With r2SCAN, we obtain for intermetallic Ca₂Ag₅Zn₄ (space group Fmmm, no. 69) a DOS(EF) of 0.40 per eV per atom.
Calculations on V5IrPt4 (space group P4/mmm) with r2SCAN yield a DOS(EF) of 0.64 per eV per atom.
With r2SCAN, we obtain for Ti2NiIr2CuAl2 (space group P-4m2) a DOS(EF) of 0.40 per eV per atom.
With r2SCAN, we obtain for intermetallic Ca₈IrPd₂ (space group C2/m, no. 12) a DOS(EF) of 0.55 per eV per atom.
Calculations on rubidium mercury bromide (Rb₄HgBr₇) (space group C2/m, no. 12) with r2SCAN+rVV10 yield a DOS(EF) of 0.047 per eV per atom.
Calculations on CsCl-type RhIn (space group Pm3̄m, no. 221) with r2SCAN yield a DOS(EF) of 0.64 per eV per atom.
With r2SCAN+rVV10, we obtain for indium antimonide (InSb₃) (space group P4/nmm, no. 129) a DOS(EF) of 0.24 per eV per atom.
With r2SCAN, we obtain for intermetallic Hf₃Nb₂In₃ (space group Immm, no. 71) a DOS(EF) of 0.70 per eV per atom.
With r2SCAN, we obtain for intermetallic Ba₂SrPt₂ (space group P4/mbm, no. 127) a DOS(EF) of 0.31 per eV per atom.
With r2SCAN, we obtain for V8Ru (space group I4/mmm) a DOS(EF) of 1.28 per eV per atom.
With r2SCAN+U+rVV10, we obtain for sodium vanadium chloride (NaV₃Cl₈) (space group R3̄m, no. 166) a DOS(EF) of 0.24 per eV per atom.
With r2SCAN, we obtain for intermetallic La₃Pt₂Sn₄ (space group C2/m, no. 12) a DOS(EF) of 0.44 per eV per atom.